Computed values

Formula	Symmetry	Method	Result
ZrTlCsF6	P312	DFT-PBEsol	shear modulus (VRH average) 5.35 GPa; aggregate Young's modulus Y (VRH) 14.40 GPa; elastic stiffness c11 33.46 GPa; elastic stiffness c12 24.83 GPa; elastic stiffness c13 10.08 GPa
YSrSi	P4/nmm	MACE-MPA-0 (machine-learned potential)	shear modulus (VRH average) 16.21 GPa; aggregate Young's modulus Y (VRH) 42.49 GPa; elastic stiffness c11 57.07 GPa; elastic stiffness c12 25.44 GPa; elastic stiffness c13 31.49 GPa; elastic stiffness c33 46.45 GPa
Zn4Se2STe	Cm	Stillinger-Weber (force field)	shear modulus (VRH average) 34.10 GPa; aggregate Young's modulus Y (VRH) 89.51 GPa; maximum zone-centre vibrational frequency of the computational cell 414.8 1/cm; mixing enthalpy with respect to Cm Zn4S3Te and Cm Zn4Se3Te 4.823 meV/atom; Hill-averaged Poisson ratio 0.313; longitudinal sound velocity vl (polycrystalline) 4.955 km/s
RhNa2CsCl6	R-3	MACE-MPA-0 (machine-learned potential)	shear modulus (VRH average) 7.54 GPa; aggregate Young's modulus Y (VRH) 19.37 GPa; elastic stiffness c11 27.60 GPa; elastic stiffness c12 9.62 GPa; elastic stiffness c13 7.92 GPa; elastic stiffness c33 28.25 GPa
SnMgAsSb	R3m	DFT-PBEsol	shear modulus (VRH average) 16.01 GPa; aggregate Young's modulus Y (VRH) 42.31 GPa; elastic stiffness c11 77.59 GPa; elastic stiffness c12 35.97 GPa; elastic stiffness c13 19.23 GPa; elastic stiffness c33 59.18 GPa
AlGaIn2Sb4	P3m1	DFT-HSE06	shear modulus (VRH average) 27.38 GPa; aggregate Young's modulus Y (VRH) 69.15 GPa; elastic stiffness c11 87.34 GPa; elastic stiffness c12 31.90 GPa; elastic stiffness c13 23.48 GPa; elastic stiffness c33 105.3 GPa
InZr3B4	Pmmm	MACE-MPA-0 (machine-learned potential)	shear modulus (VRH average) 74.99 GPa; aggregate Young's modulus Y (VRH) 190.2 GPa; Hill-averaged Poisson ratio 0.268; longitudinal sound velocity vl (polycrystalline) 6.013 km/s; transverse acoustic velocity vT in polycrystalline form 3.383 km/s; elastic-constant Debye temperature TD 468.6 K
Zn3Cd2S2Se3	R3m	Stillinger-Weber (force field)	shear modulus (VRH average) 34.27 GPa; aggregate Young's modulus Y (VRH) 87.86 GPa; elastic stiffness c11 116.2 GPa; elastic stiffness c12 44.68 GPa; elastic stiffness c13 40.81 GPa; elastic stiffness c33 119.8 GPa
AlIn2P2As	P3m1	PET-MAD-S 1.6 (machine-learned potential)	shear modulus (VRH average) 32.27 GPa; aggregate Young's modulus Y (VRH) 83.17 GPa; elastic stiffness c11 115.8 GPa; elastic stiffness c12 44.56 GPa; elastic stiffness c13 36.19 GPa; elastic stiffness c33 125.3 GPa
Mo5Ta	P-3m1	PET-OMat-S (machine-learned potential)	shear modulus (VRH average) 101.8 GPa; aggregate Young's modulus Y (VRH) 267.7 GPa; elastic stiffness c11 369.1 GPa; elastic stiffness c12 169.0 GPa; elastic stiffness c13 183.3 GPa; elastic stiffness c33 357.4 GPa
CuFrO2	Cmcm	DFT-PBEsol	shear modulus (VRH average) 11.51 GPa; aggregate Young's modulus Y (VRH) 30.96 GPa; Hill-averaged Poisson ratio 0.345; longitudinal sound velocity vl (polycrystalline) 2.870 km/s; transverse acoustic velocity vT in polycrystalline form 1.395 km/s; elastic-constant Debye temperature TD 165.6 K
B2Ga2Al3P7	R3m	PET-OMat-S (machine-learned potential)	shear modulus (VRH average) 54.66 GPa; aggregate Young's modulus Y (VRH) 136.8 GPa; elastic stiffness c11 159.3 GPa; elastic stiffness c12 51.10 GPa; elastic stiffness c13 48.68 GPa; elastic stiffness c33 215.6 GPa
PdOsAs	F-43m	PET-OMat-S (machine-learned potential)	shear modulus (VRH average) 75.24 GPa; aggregate Young's modulus Y (VRH) 198.9 GPa; elastic stiffness c11 329.6 GPa; elastic stiffness c12 113.9 GPa; elastic stiffness c44 58.92 GPa; Hill-averaged Poisson ratio 0.322
InAlS2	I4/mcm	PET-OMAD-S (machine-learned potential)	shear modulus (VRH average) 25.56 GPa; aggregate Young's modulus Y (VRH) 62.14 GPa; elastic stiffness c11 67.81 GPa; elastic stiffness c12 21.20 GPa; elastic stiffness c13 8.74 GPa; elastic stiffness c33 120.2 GPa
Al4Ti2Y	I4/mmm	MACE-MPA-0 (machine-learned potential)	shear modulus (VRH average) 55.51 GPa; aggregate Young's modulus Y (VRH) 137.6 GPa; elastic stiffness c11 148.3 GPa; elastic stiffness c12 69.46 GPa; elastic stiffness c13 53.08 GPa; elastic stiffness c33 145.7 GPa
IrZrGe	P-62m	MACE-MPA-0 (machine-learned potential)	shear modulus (VRH average) 86.18 GPa; aggregate Young's modulus Y (VRH) 225.9 GPa; elastic stiffness c11 320.8 GPa; elastic stiffness c12 160.4 GPa; elastic stiffness c13 148.6 GPa; elastic stiffness c33 248.8 GPa